First-principles data

- monoclinic zirconia [#14], Te atom occupying an O lattice site (TeO), charge -1, spin 1/2, on the O site with 3 Zr at a mean 2.09 Å, about C1 symmetry, nucleus: O with 4 Zr at 2.14 to 2.23 Å, 2.14 Å from the atom with the most spin: hybrid DFT (HSE06) isotropic ¹⁷O hyperfine coupling a 1.73 MHz, axial ¹⁷O hyperfine coupling b (A∥ = a + 2b) -3.17 MHz, quadrupole coupling eQVzz/h of ¹⁷O -0.96 MHz, field-gradient asymmetry η 0.76, net spin on the atom (in its Voronoi cell) 0.039 electrons, net p spin on the atom (in its PAW sphere) 0.003 electrons
- bixbyite In2O3 [Ia-3], Ga on In's site next to Zn on In's site, charge 0, spin 1/2, on the In site with 6 O at a mean 2.18 Å and the In site with 6 O at a mean 2.19 Å, about C1 symmetry, nucleus: O with 4 In at 2.13 to 2.27 Å, 2.71 Å from the atom with the most spin: PBEsol on HSE06 geometries (remark: a lower, rearranged state exists) isotropic ¹⁷O hyperfine coupling a -4.40 MHz, axial ¹⁷O hyperfine coupling b (A∥ = a + 2b) -15.9 MHz, quadrupole coupling eQVzz/h of ¹⁷O -1.17 MHz, net spin on the atom (in its Voronoi cell) 0.097 electrons
- α-alumina [#167], Y–Mg complex (YAl–MgAl), charge +1, spin 1, about C1 symmetry, nucleus: O with 2 Al at 1.91 to 1.93 Å, 1 Mg at 2.00 Å, 1 Y at 2.12 Å and 1 O at 2.16 Å, 2.62 Å from the atom with the most spin: r2SCAN on HSE06 geometries (remark: in a test radical the isotropic part was over 25% off the all-electron value) isotropic ¹⁷O hyperfine coupling a -41.0 MHz, axial ¹⁷O hyperfine coupling b (A∥ = a + 2b) -25.7 MHz
- monoclinic gallium oxide, Li–Ca complex (LiGa–CaGa), charge -2, spin 1/2, on the Ga site with 4 O at a mean 1.84 Å and the Ga site with 6 O at a mean 2.00 Å, about C1 symmetry, nucleus: O with 2 Ga at 1.78 to 1.84 Å and 1 Li at 1.84 Å, 2.66 Å from the atom with the most spin: hybrid DFT (HSE06) isotropic ¹⁷O hyperfine coupling a -11.5 MHz, axial ¹⁷O hyperfine coupling b (A∥ = a + 2b) -8.93 MHz, quadrupole coupling eQVzz/h of ¹⁷O -5.64 MHz, field-gradient asymmetry η 0.63, net spin on the atom (in its Voronoi cell) 0.050 electrons, net s spin on the atom (in its PAW sphere) 0.002 electrons
- o-hafnium oxide [#29], vacancy–Si complex (VO–SiHf), charge +1, spin 1/2, on the O site with 4 Hf at a mean 2.18 Å, about C1 symmetry, nucleus: O with 4 Hf at 2.12 to 2.32 Å, 4.11 Å from the atom with the most spin: r2SCAN on HSE06 geometries (remark: the electron may be partly the host's own; in a test radical the isotropic part was over 25% off the all-electron value) isotropic ¹⁷O hyperfine coupling a -9.34 MHz, axial ¹⁷O hyperfine coupling b (A∥ = a + 2b) -3.16 MHz
- HZO (HfZrO$_{4}$) [#7], Sc–F complex (ScHf–FO), polar orthorhombic phase, Hf and Zr in alternate (001) planes, charge +1, spin 1/2, on the O site with 2 Hf and 1 Zr at a mean 2.11 Å, about C1 symmetry, nucleus: O with 2 Zr at 2.06 to 2.15 Å and 1 Hf at 2.13 Å, 2.68 Å from the atom with the most spin: hybrid DFT (HSE06) (remark: a lower, rearranged state exists) isotropic ¹⁷O hyperfine coupling a -5.49 MHz, axial ¹⁷O hyperfine coupling b (A∥ = a + 2b) -6.56 MHz, quadrupole coupling eQVzz/h of ¹⁷O 0.93 MHz, field-gradient asymmetry η 0.84, net spin on the atom (in its Voronoi cell) 0.036 electrons, net s spin on the atom (in its PAW sphere) 0.001 electrons
- A-lanthanum oxide, Cr atom occupying a La lattice site (CrLa), charge -2, spin 5/2, about C1 symmetry, nucleus: O with 5 La at 2.42 to 2.80 Å, 3.0 Å from the atom with the most spin: hybrid DFT (HSE06) (remark: this charge is never the stable one; the ground state is unsure) isotropic ¹⁷O hyperfine coupling a -5.57 MHz, axial ¹⁷O hyperfine coupling b (A∥ = a + 2b) -1.33 MHz, quadrupole coupling eQVzz/h of ¹⁷O 1.00 MHz, field-gradient asymmetry η 0.42, net spin on the atom (in its Voronoi cell) 0.060 electrons, net s spin on the atom (in its PAW sphere) 0.003 electrons
- wurtzite aluminum nitride [#186], O–Ge complex (ON–GeAl), charge -1, spin 1/2, about C1 symmetry, nucleus: O with 3 Al at 1.77 to 1.84 Å, part of the defect, 2.59 Å from the atom with the most spin: PBEsol on HSE06 geometries (remark: this charge is never the stable one) isotropic ¹⁷O hyperfine coupling a 2.19 MHz, axial ¹⁷O hyperfine coupling b (A∥ = a + 2b) -3.30 MHz, quadrupole coupling eQVzz/h of ¹⁷O 3.59 MHz, net spin on the atom (in its Voronoi cell) 0.025 electrons
- zirconium silicate (ZrSiO$_{4}$) [#141], N–Al complex (NO–AlSi), charge +3, spin 1/2, about C1 symmetry, nucleus: O with 1 Si at 1.63 Å and 2 Zr at 2.16 to 2.23 Å, 3.17 Å from the atom with the most spin: hybrid DFT (HSE06) isotropic ¹⁷O hyperfine coupling a -1.26 MHz, axial ¹⁷O hyperfine coupling b (A∥ = a + 2b) -0.96 MHz, quadrupole coupling eQVzz/h of ¹⁷O -2.40 MHz, field-gradient asymmetry η 0.71, net spin on the atom (in its Voronoi cell) 0.005 electrons, net p spin on the atom (in its PAW sphere) 0.004 electrons
- rock-salt magnesium oxide, Ti–Li complex (TiMg–LiMg), charge 0, spin 1/2, about Cs symmetry, nucleus: O with 1 Ti at 2.05 Å, 4 Mg at 2.06 to 2.11 Å and 1 Li at 2.21 Å, 2.05 Å from the atom with the most spin: DD-PBE0 on HSE06 geometries isotropic ¹⁷O hyperfine coupling a 0.87 MHz, axial ¹⁷O hyperfine coupling b (A∥ = a + 2b) -4.51 MHz, quadrupole coupling eQVzz/h of ¹⁷O -0.92 MHz, net spin on the atom (in its Voronoi cell) 0.028 electrons
- C-type yttrium oxide, Zr–Si complex (ZrY–SiY), charge +1, spin 1/2, on the Y site with 6 O at a mean 2.28 Å and the Y site with 6 O at a mean 2.28 Å, about C1 symmetry, nucleus: O with 4 Y at 2.24 to 2.31 Å, 4.25 Å from the atom with the most spin: r2SCAN on HSE06 geometries (remark: this charge is never the stable one; in a test radical the isotropic part was over 25% off the all-electron value) isotropic ¹⁷O hyperfine coupling a -12.6 MHz, axial ¹⁷O hyperfine coupling b (A∥ = a + 2b) -2.64 MHz
- tetragonal SrTiO3 [I4/mcm], Ag on Ti's site, charge 0, spin 1/2, about C1 symmetry, nucleus: O with 1 Ti at 1.87 Å, 1 Ag at 2.10 Å and 3 Sr at 2.57 to 2.78 Å, 2.1 Å from the atom with the most spin: r2SCAN on HSE06 geometries (remark: this charge is never the stable one; some of the distortion may be the host's own; in a test radical the isotropic part was over 25% off the all-electron value) isotropic ¹⁷O hyperfine coupling a -88.2 MHz, axial ¹⁷O hyperfine coupling b (A∥ = a + 2b) -33.3 MHz
- rutile GeO2 [P42/mnm], Fe on Ge's site, charge +1, spin 3/2, about D2h symmetry, nucleus: O with 1 Fe at 1.88 Å and 2 Ge at 1.91 Å, 1.88 Å from the atom with the most spin, mean of 2 alike: DD-PBE0 on HSE06 geometries isotropic ¹⁷O hyperfine coupling a -3.72 MHz, axial ¹⁷O hyperfine coupling b (A∥ = a + 2b) 4.47 MHz, quadrupole coupling eQVzz/h of ¹⁷O 8.74 MHz, net spin on the atom (in its Voronoi cell) -0.016 electrons
- 4H-SiC [P63mc], P on C's site next to interstitial O, 4H polytype, charge 0, spin 1/2, on the quasi-cubic site of C, about C1 symmetry, nucleus: O with 1 P at 1.56 Å and 1 Si at 1.62 Å, part of the defect, 1.62 Å from the atom with the most spin: PBEsol on HSE06 geometries (remark: this charge is never the stable one; probably depends on the cell's size; sensitive to the k-mesh) isotropic ¹⁷O hyperfine coupling a -42.6 MHz, axial ¹⁷O hyperfine coupling b (A∥ = a + 2b) -0.85 MHz, quadrupole coupling eQVzz/h of ¹⁷O -4.97 MHz, net spin on the atom (in its Voronoi cell) 0.017 electrons
- anatase TiO2 [I41/amd], Cr on Ti's site, charge +2, spin 1, about Cs symmetry, nucleus: O with 1 Cr at 1.78 Å and 2 Ti at 2.02 Å, 1.78 Å from the atom with the most spin: r2SCAN on HSE06 geometries (remark: a lower, rearranged state exists; the ground state is unsure; in a test radical the isotropic part was over 25% off the all-electron value) isotropic ¹⁷O hyperfine coupling a 2.08 MHz, axial ¹⁷O hyperfine coupling b (A∥ = a + 2b) -3.61 MHz
- HfSiO4 [I41/amd], B on Si's site next to Si on Hf's site, charge -2, spin 1/2, about Cs symmetry, nucleus: O with 1 Si at 1.63 Å and 2 Hf at 2.08 to 2.34 Å, 4.71 Å from the atom with the most spin: PBEsol on HSE06 geometries isotropic ¹⁷O hyperfine coupling a -10.6 MHz, axial ¹⁷O hyperfine coupling b (A∥ = a + 2b) -1.18 MHz, quadrupole coupling eQVzz/h of ¹⁷O -2.61 MHz, net spin on the atom (in its Voronoi cell) 0.008 electrons